Within HSE03, a two-dimensional (2D) nanosheet of MnBi2Te4 (2L, θ = 180°, Te atop Te) is found to have a largest local magnetic moment (spin contribution) of 4.433 μ_B. Pt2Pd3 (space group Immm) was studied in DFT-PBEsol (remark: doubtful), where its electronic DOS in a window of about ±0.4 eV centered on the Fermi energy equals 1.601 states/eV per atom. Within PET-OMAD-S (machine-learned potential), TiNbCuRuAl4 (space group P-4m2) (2 + 2 superlattice) is found to have a c44 of 35.32 GPa. Pb5SnSe6 (space group C2/m) was studied in DFT (r2SCAN), where its cell volume per atom equals 29.1 A^3/atom. Within hybrid DFT (HSE06), a two-dimensional (2D) nanosheet of indium(II) telluride (2L, θ = 180°, Te atop In) is found to have a calculated band gap Eg of 1.55 eV. Li4TeSeO6 (space group P1) (periodic 2/2 multilayer) was studied in SevenNet-0 (machine-learned potential), where its cell volume per atom equals 12.8 A^3/atom. A sheet of ScSbSe2Te (two layers, parallel, Te over Sb) was studied in PBE+D3(BJ) (remark: doubtful), where its work function φ equals 3.84 eV. Within DFT-PBE, Na2BiSbS3Se (space group Pmm2) (2 + 2 superlattice) is found to have a formation energy of -0.65 eV atom⁻¹.